formula  symmetry  system  method  remark  result
LiZnAlF6  No. 163  -  GGA-PBE  doubtful  directional harmonic mean hole mass ⟨1/mh*⟩⁻¹ 2.507 m_0
YScTa2O8  No. 3  -  AM05  -  directional harmonic mean hole mass ⟨1/mh*⟩⁻¹ 2.432 m_0
CdZn3S2Te2  No. 35  +0.5% [001] uniaxial strain  GGA-PBEsol  -  directional harmonic mean hole mass ⟨1/mh*⟩⁻¹ 0.215 m_0; elastic strain energy 0.048 meV atom⁻¹; applied uniaxial stress (σ > 0 for tension) 0.272 GPa
BiAl3O6  No. 146  -  r²SCAN  -  directional harmonic mean hole mass ⟨1/mh*⟩⁻¹ 1.780 m_0; G_VRH 100.7 GPa; Hill-averaged Young's modulus 257.9 GPa; single-crystal elastic constant C11 377.7 GPa; single-crystal elastic constant C12 152.3 GPa
NaTaO3  No. 148  -  LDA  doubtful  directional harmonic mean hole mass ⟨1/mh*⟩⁻¹ 2.323 m_0
CdZnSeTe  No. 6  biaxially strained by +2% in the (001) plane  GGA-PBE  -  directional harmonic mean hole mass ⟨1/mh*⟩⁻¹ 0.179 m_0; elastic strain energy 4.778 meV atom⁻¹; avg. in-plane stress (+ = tension) 1.388 GPa
ordered MoS1.75Se0.25  No. 156  -  GLLB-SC  -  directional harmonic mean hole mass ⟨1/mh*⟩⁻¹ 0.936 m_0
BaPbSn2O6  P4/mmm  -  GGA-PBE  doubtful  directional harmonic mean hole mass ⟨1/mh*⟩⁻¹ 1.194 m_0